Calculated properties

Compound, System, Functional, Remark, Result
B-Ta2O5, point defect Ag_i, DD-RSH-CAM, this charge state isn't settled, "distance from the Ag atom to its nearest neighbour, O (charge +5) 1.90 Å; distance from the Ag atom to its nearest neighbour, O (charge +4) 1.94 Å; distance from the Ag atom to its nearest neighbour, O (charge +3) 2.07 Å; distance from the Ag atom to its nearest neighbour, O (charge +2) 2.05 Å; distance from the Ag atom to its nearest neighbour, O (charge +1) 2.10 Å; distance from the Ag atom to its nearest neighbour, O (charge 0) 2.10 Å"
clean Si(001)-(2×1) surface, "band of the rock of SiH2 bonded to two Ge (one mode per cell) at the reacting site after the step SiH2(g) → SiH2* (at the two atoms of one dimer (bare Ge and bare Ge)), cell area 2.4 nm²", PBEsol, not checked against measurements; the product may have lower forms, "infrared intensity (per cell, field normal to the surface) 0.0 km/mol"
atomic hydrogen occupying a subsurface interstice of aluminum/iridium-terminated IrAl(110), "2.0 H/nm², most stable site at depth ≤ 2.15 Å", rev-vdW-DF2, this method missed its lab check on pure metals, "absorption energy (H taken from gaseous ½ H2, negative if exothermic) 0.78 eV; energy relative to H on the surface 1.38 eV"
aqueous-phase reaction between HF and Si(OH)2(OSiH3)(CH2CH2CF3) forming SiH3(OH) and SiF(OH)2(CH2CH2CF3), "non-ionized species at 1 mol·L⁻¹ in pure water, solvent not modeled explicitly", ωB97M-V/C-PCM//B3LYP-D4, checked against only a few measurements, Gibbs energy of reaction at 25 °C -27.0 kJ/mol
an adatom of F on free-standing monolayer 1T-PtSe2, -, rev-vdW-DF2, not checked against measurements, formation energy when neutral (from F2 gas) -1.27 eV
bare Pt(111), "HfCl4 adsorbed on a full inhibitor layer of ethanol (bound by EtOH → C2H5O* + ½ H2; 4.2 per nm²), less one molecule per cell,, 1.67 nm² cell", rev-vdW-DF2//r²SCAN+rVV10, not checked against measurements, molecular adsorption energy (negative if bound) -1.43 eV
amorphous In-Ga oxide (In:Ga = 2:1), "O atom (bonded to 3 In and 1 Ga; 2.98 Å from the defect) at an O vacancy holding two H (charge 0; as two H on metals; the missing O was bonded to 4 In; nearest metals In at 2.1 Å, In at 2.2 Å, In at 2.6 Å, In at 2.6 Å and In at 3.5 Å)", r2SCAN, such values missed their lab check; a learned potential made the glass, quadrupole coupling C_Q of ¹⁷O 1.93 MHz; field-gradient asymmetry η 0.48
t-ZrO2:Dy (P42/nmc) with 12.5% Dy on the cation sublattice and 3.12% charge-compensating V_O on the O sublattice, "zero external stress, random alloy modelled by one Zr28Dy4O62 SQS", r²SCAN+rVV10, -, density 6.414 g/cm³; effective polar phonon frequency 241 cm-1
amorphous InGaZnO4 of low density (5.53 g/cm³), "O atom (bonded to 1 In, 1 Ga and 2 Zn; 2.49 Å from the defect) at an O vacancy holding two H (charge 0; as two H on metals; the missing O was bonded to 2 In, 1 Ga and 1 Zn; nearest metals Ga at 1.7 Å, Zn at 2.1 Å, In at 2.5 Å, In at 2.8 Å and Ga at 2.9 Å)", r2SCAN, not checked against measurements; a learned potential made the glass; with the core hole its sign may differ, initial-state O 1s binding-energy shift (relative to its element's mean in the defect-free film) 0.13 eV; initial-state O 1s binding-energy shift (relative to the same atom without the defect) -0.41 eV
gas-phase dissociative ionization e⁻ + BMeBr → BMe + Br⁺ + 2 e⁻, -, r²SCAN-D4//ωB97X-D3(BJ), not checked against measurements, thermochemical threshold energy at 0 K 15.58 eV
uncovered (0001) face of ruthenium, "F atom (in F3S; bonded to S; F-S 1.63 Å; one of 2 alike) of reacted SF4 (split into F3S (on Ru) and F (on Ru)), at a coverage of 0.99/nm²", r²SCAN+rVV10, other products may be lower, height above the adsorbate-free surface's top heavy atom 2.9 Å
the first transition state in the aqueous cleavage of the Si-C bond of Si(OH)3-CH2SiH3 (a cluster model of SiC or SiCO) by HF, "2 further explicit waters, etchant at 1 mol/L, dissociative path; at this point: Si-C breaks and 2 H transfers", ωB97M-V/SMD//B3LYP-D4, -, Si-C Wiberg bond order (bond to the leaving group) 0.48; intrinsic atomic orbital charge on the central Si 1.92 e; intrinsic atomic orbital charge on the leaving C -1.10 e